Computed values

According to r²SCAN, niobium substituting for hafnium (Nb$_{Hf}$) in m-HfO$_2$ (charge state +1) has an on-site force constant of Nb (softest direction) of 28.1 eV/Å², an on-site force constant of Nb (intermediate direction) of 28.6 eV/Å² and an on-site force constant of Nb (stiffest direction) of 30.0 eV/Å².

According to r2SCAN+rVV10, polar orthorhombic ZrO$_2$ (space group Pca2_1) with 3.12% of the cations replaced by La and 1.56% of the anions replaced by F (fully relaxed (zero stress), one Zr$_{31}$LaO$_{63}$F SQS realization, single ferroelectric domain, Voigt axes 1 ∥ long lattice vector and 3 ∥ P counted from fluorite) (remark: not checked against measurements) has a piezoelectric constant d33 of -3.0 pm/V, a piezoelectric constant d31 of -2.8 pm/V, a piezoelectric constant d32 of -2.9 pm/V, a piezoelectric constant d15 of -3.2 pm/V, a piezoelectric constant d24 of 8.7 pm/V and a piezoelectric constant d33,f of a clamped film (along c) of -4.81 pm/V.

According to transition-state theory on RPBE//r2SCAN+rVV10, the reaction Sn (adatom) + Si (top layer) → Sn (top layer) + Si (adatom) (an adatom's exchange into the top layer) on bare Si(001)-(2×1) surface, biaxial strain −3.0% (A = 2.22 nm² per surface cell) (remark: not checked against measurements) has a log10 of the rate constant of crossing the barrier in s⁻¹ (400 °C) of 1.5, a log10 of the rate constant of crossing the barrier in s⁻¹ (600 °C) of 4.1, a log10 of the rate constant of crossing the barrier in s⁻¹ (800 °C) of 5.7 and a log10 of the rate constant of crossing the barrier in s⁻¹ (1000 °C) of 6.8.

According to PBEsol ΔSCF on r2SCAN+rVV10 geometries, a surface Zr atom (bonded to 6 O, and to S of the adsorbate; 1.1 Å below the adsorbate-free surface's top heavy atom) beside intact adsorbed EtSH on clean m-ZrO$_2$($\bar{1}$11) (at a coverage of 0.75/nm²) (remark: its lab check passed, but had no case like this; less sure for a transition metal in a compound) has a core-level Zr 3d5/2 binding-energy shift (relative to the substrate's own line) of 0.07 eV.

According to r2SCAN+rVV10//rev-vdW-DF2, the reaction Ta(NH2)I2* → Ta(HI)(NH)I* on N-terminated ε-TaN(10-11) (remark: this method puts whole depositions too far uphill) has a reaction energy (each species adsorbed separately) of 1.27 eV.

At the HSE06 (partly with r2SCAN force constants) + T-matrix and Boltzmann transport level, rhodium substituting for carbon (Rh$_{C}$) in β-SiC (1E20 defects/cc, defect charge +1, free-carrier scattering off) (remark: the same calculation in r2SCAN missed its lab check on dopants that give free carriers; the defect's scattering is probably a little low; from a small supercell, whose images affect the defect strongly) shows a mean phonon-defect scattering rate from the force-constant change alone (2 THz) of 0.16 ns⁻¹, a mean phonon-defect scattering rate from the force-constant change alone (3 THz) of 1.1 ns⁻¹, a mean phonon-defect scattering rate from the force-constant change alone (4 THz) of 13 ns⁻¹, a mean phonon-defect scattering rate from the force-constant change alone (6 THz) of 42 ns⁻¹, a mean phonon-defect scattering rate from the force-constant change alone (8 THz) of 100 ns⁻¹ and a mean phonon-defect scattering rate from the force-constant change alone (12 THz) of 98 ns⁻¹.

At the PBEsol ΔSCF on HSE06 geometries level, an O atom (bonded to 1 H at 0.96 Å, 1 Ga at 1.95 Å and 1 Zn at 2.06 Å; bonded to the added H; 1.6 Å into the amorphous InGa3Zn2O8 from the interface) at an O vacancy with added 2 H (charge +2; 0.9 Å into the amorphous InGa3Zn2O8 from the interface) in a stack of amorphous Al2O3 on amorphous InGa3Zn2O8 (remark: atoms' shifts narrowly missed their lab check; one small model of the interface; includes a wider rearrangement of the stack) shows a core-level O 1s binding-energy shift (relative to the mean line inside the amorphous InGa3Zn2O8 without the defect) of 1.40 eV, an initial-state part of the O 1s shift (relative to the mean line inside the amorphous InGa3Zn2O8 without the defect) of 0.61 eV and a final-state (screening) part of the O 1s shift (relative to the mean line inside the amorphous InGa3Zn2O8 without the defect) of 0.79 eV.

According to r²SCAN, an In atom (neighbours O at 2.08, 2.12, 2.14, 2.14 and 2.20 Å; nearest metal Zn at 3.24 Å; 4.13 Å from the defect) at interstitial H (charge 0; as H on metal; nearest metals Zn at 1.7 Å, Zn at 1.7 Å, Ga at 2.5 Å, Zn at 2.9 Å and In at 3.4 Å) in amorphous In-Ga-Zn oxide (In:Ga:Zn = 1:3:6) (remark: a learned potential made the glass; the structure isn't a minimum in HSE06; this method's Ga and In couplings were 30 to 70% too small in two measured radicals; the isotropic part lacks core polarization; this form is never the stable one in HSE06) has an isotropic ¹¹⁵In hyperfine coupling of -16.3 MHz, a principal ¹¹⁵In hyperfine value (smallest in size) of -13.3 MHz, a principal ¹¹⁵In hyperfine value (middle in size) of -17.5 MHz and a principal ¹¹⁵In hyperfine value (largest in size) of -18.1 MHz.

According to TASK on r2SCAN geometries, GaAs (F-43m) with Be on 1.56% of the Ga sites (3.4×10²⁰ cm⁻³) (periodic array of neutral dopants, at the undoped r2SCAN lattice, no spin-orbit coupling) (remark: not checked against measurements) has a number of free holes per dopant of 1.

According to r2SCAN+rVV10, MoO2Cl2 adsorbed on a full inhibitor layer of 1,2,4-triazole (bound by triazole + OH* → C2H2N3* + H2O; 3.4 per nm²) on amorphous SiO2 with 4.1 OH per nm² (1.45 nm² cell) (remark: not checked against measurements; one patch of a glass that a learned potential made; the slab has a lower form) has a molecular adsorption energy (negative if bound) of -1.09 eV.

At the r²SCAN level, wurtzite-type GaN with scandium substituted on 16.7% of the cation sites ((0001) thin film, -2% epitaxial strain, one Ga$_{40}$Sc$_8$N$_{48}$ SQS supercell, lowest unconstrained path found for ferroelectric switching of 48 f.u.) (remark: not checked against measurements) shows a switching barrier of 108.6 meV per formula unit.

At the ωB97M(2) with measured sublimation enthalpies and rev-vdW-DF2's formation energy of the solid level, the reaction 2 MoOCl4(g) + 14/3 SiH3Cl(g) → MoSi2(s) + MoO2Cl2(g) + 8/3 SiCl4(g) + 7 H2(g) (remark: the same calculation in ωB97M-V missed its lab check) shows a reaction enthalpy at 298 K of -7.29 eV.

According to LC-ωPBE-D3(BJ)/SMD//B3LYP-D4, the aqueous cleavage of the Hf-O bond of Hf(OH)3-OHf(OH)3 (a cluster model of HfO2) by OH⁻ (2 further explicit waters, etchant at 1 mol/L, hydrolysis) (remark: this method missed its lab check; the change with temperature is unreliable; the metal has fewer neighbors than in many solids, so may react far more easily than its film; the metal may hold too few waters; ωB97M-V's barriers on metals are below measured ones; forms with a further bridge, which can be much lower, were left out) has a log10 of the Eyring rate per bond in s⁻¹ (80 °C, 1 mol/L of etchant) of 4.2.

At the transition-state theory on HSE06-D3(BJ)//r2SCAN+rVV10 level, the reaction [C2H3O2]* + TiCl4 → Cl* + [C2H3O2]TiCl3 at a full inhibitor layer of acetic acid (bound by AcOH + NH2* → C2H3O2* + NH3; 4.3 per nm²) on a-Si$_3$N$_4$ surface bearing 4.3 NH$_2$ groups and 4.3 NH groups per nm² (10 Pa gas pressure, 1.16 nm² cell) (remark: not checked against measurements; its edge-sharing tetrahedra may be unusually reactive; one patch of a glass that a learned potential made; the slab has a lower form; with estimated vibrations) shows a log10 of the rate constant of the reaction from the adsorbed state in s⁻¹ (250 °C) of -4.1.

At the PBEsol on rescaled r2SCAN geometries level, a free-standing (111) slab, 0.47 nm thick, of Ag (space group Fm$\bar{3}$m) (2-layer slab at 300 K, current in the [10$\bar{1}$] direction) (remark: not checked against measurements) shows a ballistic conductance per width of 6.05 G₀/nm, a ballistic conductance per cross-sectional area of 1.00 ×10¹⁵ S/m², a ratio to the bulk's ballistic conductance per area of 1.08 and a ratio to the bulk's conductivity (at the same constant relaxation time) of 1.05.

At the r2SCAN+rVV10 level, yttrium and niobium co-doped tetragonal-phase ZrO$_2$ (P42/nmc), at 6.25% and 6.25% of cation sites, respectively (on a (001) polar-phase template at 0% epitaxial strain, in its own energetically favored orientation, one Zr$_{28}$Y$_2$Nb$_2$O$_{64}$ quasirandom configuration) shows a mean Born effective charge of Y of 4.03 e, a mean Born effective charge of Zr of 5.44 e, a mean Born effective charge of Nb of 6.13 e and a mean Born effective charge of O of -2.70 e.

At the HSE06 level, a Si dangling bond (three O back bonds) near the SiO$_2$/Si(001) interface (model 2) (2.6 Å into the amorphous SiO2 from interface 1, total charge 0, reaction: Si-H + HF → Si-F + H2) (remark: one path at one site in one model; not checked against measurements) shows an energy of the initial state relative to the neutral passivated site alone and HF in the gas of -0.14 eV, an energy of the transition state relative to the neutral passivated site alone and HF in the gas of 1.51 eV, an energy of the final state relative to the neutral passivated site alone and HF in the gas of -1.24 eV and a reaction energy from separated reactants to separated products of -1.30 eV.

According to binary-encounter-Bethe (BEB) theory on Hartree-Fock orbitals with an ωB97M-V threshold, gaseous IrO2Br (name: bromodioxoiridium) (remark: not checked against measurements; Hartree-Fock's electronic state may differ from DFT's) has a total electron-impact ionization cross section at 12 eV of 0.177 Å², a total electron-impact ionization cross section at 15 eV of 0.980 Å², a total electron-impact ionization cross section at 20 eV of 2.99 Å², a total electron-impact ionization cross section at 30 eV of 6.24 Å², a total electron-impact ionization cross section at 50 eV of 9.15 Å² and a total electron-impact ionization cross section at 70 eV of 9.97 Å².

According to HSE06 on r2SCAN+rVV10 geometries, polar orthorhombic HfO$_2$ (space group Pca2_1) with 6.25% of the cations replaced by Y and 3.12% of the anions replaced by F (σ = 0, Hf$_{30}$Y$_2$O$_{62}$F$_2$ SQS (one configuration), lowest path found for P reversal of 32 f.u., no constraint on the path) has a calculated band gap (at the transition state) of 6.2 eV.

At the LAK on r2SCAN geometries level, an O atom (bonded to 2 In and 1 Ga; 3.88 Å from the defect) at interstitial H (charge -1; as H on metal; nearest metals Zn at 1.8 Å, In at 1.8 Å, Ga at 2.5 Å, Ga at 3.1 Å and In at 3.2 Å) in amorphous InGaZnO_x (In/Ga/Zn molar ratio 2/2/1) (remark: such values missed their lab check; a learned potential made the glass; usually not the lowest form at this charge) shows a quadrupole coupling C_Q of ¹⁷O of 4.50 MHz.

At the PBEsol on HSE06 geometries level, a hydrogen interstitial defect (H$_{i}$) in hafnon (HfSiO$_4$) (charge 0, spin 1/2, about C2 symmetry, nucleus: O with 1 Si at 1.64 Å and 2 Hf at 2.14 to 2.21 Å, 2.04 Å from the atom with the most spin, mean of 2 alike) (remark: this charge is never the stable one; the sign means little, as η is near 1) shows a quadrupole coupling eQVzz/h of ¹⁷O of -2.52 MHz.

According to rev-vdW-DF2, OH adsorbed on the (110) face of molybdenum already covered with 2.3 cyclopentadienyl ligands per square nanometer (in-plane cell area 1.75 nm²) (remark: this method missed its lab check on clean surfaces; the clean surface's cell may differ in width) has a change in adsorption energy from the clean surface (positive if weaker) of 0.14 eV.

According to optB88-vdW on rev-vdW-DF2 geometries, an ordered monolayer of the phosphonic acid C10H6F17O3P (R-PO(OH)2 → RPO3H* + ½ H2, R = 1H,1H,2H,2H-perfluorodecyl) on (110) face of bare tantalum (packing density 3.72 molecules/nm², 2 per supercell) (remark: not checked against measurements; noisy by about 0.05 eV) has a work function of the uncoated surface of 4.99 eV.

According to r2SCAN-D4//ωB97X-D3(BJ), the gas-phase bond fission of C$_2$H$_3$Cl yielding CHClCH + H (parent molecule: chloroethylene) (remark: not checked against measurements) has a bond dissociation energy at 0 K of 4.55 eV.